First-principles data

HSE gives ordered Ga₃.₅Al₀.₅N₃As (#156) a density of states within about 0.4 eV of the Fermi energy of 0.067 states/eV per atom.

r²SCAN+SOC gives a neutral Y vacancy (site 1 of 2) in YAgAl (P-6m2) (36-atom cell) (remark: doubtful: a label or description may not fit the structure that was computed) a density of states within about 0.4 eV of the Fermi energy of 0.523 states/eV per atom.

r²SCAN predicts that Zn₃Ga₅ (#166) has a density of states within about 0.4 eV of the Fermi energy of 0.340 states/eV per atom.

GGA-PBEsol gives Li substituting for Ga (site 2 of 3) in MnGa6 (Cmcm) (1 in 24) a density of states within about 0.4 eV of the Fermi energy of 0.388 states/eV per atom, a spin polarization around the Fermi energy of -2.48 %, a total spin moment ms of the cell of 0.239 Bohr magnetons and a largest on-site spin moment of 0.520 Bohr magnetons.

N12 predicts that a zinc dopant on an indium site (Zn_In) in Pd₅In₂Ge (#55) (1 in 8) has a density of states within about 0.4 eV of the Fermi energy of 0.375 states/eV per atom.

optB88-vdW predicts that a neutral strontium-on-magnesium antisite defect (Sr_Mg) (site 1 of 3) in SrMg₆Al₂ (#123) (72-atom cell) has a density of states within about 0.4 eV of the Fermi energy of 0.457 states/eV per atom.

r²SCAN+SOC gives LaYAuZn (F-43m) a density of states within about 0.4 eV of the Fermi energy of 0.786 states/eV per atom.

r²SCAN predicts that an aluminum dopant on a tin site (Al_Sn) (5-fold site) in Sr₂MgIr₄Sn₃ (#115) (16.7% Al) has a density of states within about 0.4 eV of the Fermi energy of 0.376 states/eV per atom.

GGA-PBEsol predicts that a gallium dopant on an indium site (Ga_In) in Sr₂Pt₄Zn₃In (#115) (1 in 4) has a density of states within about 0.4 eV of the Fermi energy of 0.351 states/eV per atom.

GGA-PBEsol predicts that a neutral Zn-on-Ga antisite in Zn3Ga3Al (R-3) (28-atom cell) has a density of states within about 0.4 eV of the Fermi energy of 0.294 states/eV per atom.

r²SCAN predicts that a thallium dopant on an aluminum site (Tl_Al) in MnAl₁₂ (#204) (4.17% Tl) has a density of states within about 0.4 eV of the Fermi energy of 0.293 states/eV per atom.

r²SCAN gives a neutral titanium-on-molybdenum antisite defect (Ti_Mo) in Ti₄MoSi₃ (#65) (32-atom cell) a density of states within about 0.4 eV of the Fermi energy of 0.742 states/eV per atom.

r²SCAN gives an arsenic dopant on a silicon site (As_Si) in CeMo₂CSi₂ (#123) (1 in 8) a density of states within about 0.4 eV of the Fermi energy of 1.268 states/eV per atom.

r²SCAN gives a sodium dopant on a titanium site (Na_Ti) in α-TiAu (12.5% Na) a density of states within about 0.4 eV of the Fermi energy of 0.801 states/eV per atom.

r²SCAN+D3(BJ) predicts that an iodine dopant on a sulfur site (I_S) (site 4 of 4) in V₂TaMoS₈ (#187) (1 in 24) has a density of states within about 0.4 eV of the Fermi energy of 0.308 states/eV per atom, a spin polarization around the Fermi energy of -34.23 %, a total spin moment ms of the cell of 6.54 Bohr magnetons and a largest on-site spin moment of 0.986 Bohr magnetons.

r²SCAN gives Ti3B4 (C2/m) a density of states within about 0.4 eV of the Fermi energy of 0.365 states/eV per atom.